Computed values

Within r2SCAN, the (331) cubic InCo2Ge surface (Fm-3m) is found to have a workfunction of 4.49 eV. Within r2SCAN, the (113) orthorhombic Al2Fe3Si4 surface (Cmcm) (spin polarization neglected) is found to have a workfunction of 4.57 eV. Within r2SCAN, the (112) surface of LiNiO2 (C2/m) is found to have a workfunction of 4.15 eV. Within r2SCAN, the (31-1) surface of monoclinic FeGe (iron germanide) (C2/m) is found to have a workfunction of 4.38 eV. the (112) tetragonal Mg4BaSi3 surface (P4/mmm) was studied in r2SCAN, where its workfunction equals 3.61 eV. the (100) C38-type manganese aluminum germanide surface was studied in r2SCAN, where its workfunction equals 4.60 eV. Within r2SCAN, the (20-21) surface of Nb4GaC2 (P63/mmc) is found to have a workfunction of 3.98 eV. Within r2SCAN, the (210) inverse perovskite InSc3N surface is found to have a workfunction of 3.33 eV. Within r2SCAN, the (10-10) hexagonal In3Ir2Sc3 surface (P-62m) is found to have a workfunction of 3.92 eV. Within r2SCAN, the (11-20) trigonal InTi2 surface (P-3m1) is found to have a workfunction of 4.39 eV. Within r2SCAN, the (111) orthorhombic AuPdLa surface (Cmcm) is found to have a workfunction of 3.23 eV. The (101) surface of Sc2FeRu2Rh3B2 (Pbam) was studied in r2SCAN, where its workfunction equals 3.73 eV.